substrate-free Hf$_{0.5}$Zr$_{0.5}$O$_2$ film 3 cation layers thick, cut parallel to the (111) plane of the monoclinic P21/c crystal, plane-by-plane Hf/Zr ordering, uncovered surfaces / r2SCAN+rVV10 (remark: this method missed its lab check) / change from the bulk in the spacing between cation layers 1 and 2 (counted from the surface, mean of both faces): -0.3 %
a free-standing (11-20) film of 16 cation layers cut from wurtzite (P63mc) GaN, bare / r2SCAN+rVV10 (remark: this method missed its lab check) / change from the bulk in the spacing between cation layers 1 and 2 (counted from the surface, mean of both faces): -16.0 % / change from the bulk in the spacing between cation layers 2 and 3 (counted from the surface, mean of both faces): 4.0 % / change from the bulk in the spacing between cation layers 3 and 4 (counted from the surface, mean of both faces): -1.3 % / change from the bulk in the spacing between cation layers 4 and 5 (counted from the surface, mean of both faces): 0.3 % / change from the bulk in the spacing between cation layers 5 and 6 (counted from the surface, mean of both faces): -0.2 % / change from the bulk in the spacing between cation layers 6 and 7 (counted from the surface, mean of both faces): -0.1 %
a free-standing (111) film of 5 cation layers cut from monoclinic (P21/c) HfO2, 1×2 cell, bare / r2SCAN+rVV10 (remark: this method missed its lab check) / change from the bulk in the spacing between cation layers 1 and 2 (counted from the surface, mean of both faces): -0.3 % / change from the bulk in the spacing between cation layers 2 and 3 (counted from the surface, mean of both faces): 0.2 %
substrate-free ZrO$_2$ film 5 cation layers thick, cut parallel to the (111) plane of the monoclinic P21/c crystal, clean surface, 2×1 supercell / r2SCAN+rVV10 (remark: this method missed its lab check) / change from the bulk in the spacing between cation layers 1 and 2 (counted from the surface, mean of both faces): -0.2 % / change from the bulk in the spacing between cation layers 2 and 3 (counted from the surface, mean of both faces): 0.3 %
free-standing brookite TiO$_2$ nanosheet with (001) faces and 6 cation layers, reference cell for hkl: 9.2 × 5.4 × 5.1 Å, adsorbate loading per face: 5 HF per 50 Å² / r2SCAN+rVV10 (remark: not checked against measurements) / change from the bulk in the spacing between cation layers 1 and 2 (counted from the surface, mean of both faces): 0.2 % / change from the bulk in the spacing between cation layers 2 and 3 (counted from the surface, mean of both faces): 0.2 % / change from the bulk in the spacing between cation layers 3 and 4 (counted from the surface, mean of both faces): 0.3 %
cubic MgO (110) slab model (rock salt, Fm-3m, 10 cation layers, no substrate), bare slab subjected to a biaxial strain of +2% / r2SCAN+rVV10 (remark: this method missed its lab check) / change from the bulk in the spacing between cation layers 1 and 2 (counted from the surface, mean of both faces): -15.0 % / change from the bulk in the spacing between cation layers 2 and 3 (counted from the surface, mean of both faces): 7.7 % / change from the bulk in the spacing between cation layers 3 and 4 (counted from the surface, mean of both faces): -3.0 % / change from the bulk in the spacing between cation layers 4 and 5 (counted from the surface, mean of both faces): 1.4 % / change from the bulk in the spacing between cation layers 5 and 6 (counted from the surface, mean of both faces): -1.1 %
6-cation-layer free-standing (001) slab of C2/m θ-Al$_2$O$_3$, indices based on a 11.8 × 2.9 × 5.6 Å unit cell, 2×1 supercell, coverage of 2 NH$_3$ per 34 Å² on each side / r2SCAN+rVV10 (remark: not checked against measurements) / change from the bulk in the spacing between cation layers 1 and 2 (counted from the surface, mean of both faces): 0.1 % / change from the bulk in the spacing between cation layers 2 and 3 (counted from the surface, mean of both faces): 0.1 % / change from the bulk in the spacing between cation layers 3 and 4 (counted from the surface, mean of both faces): 0.1 %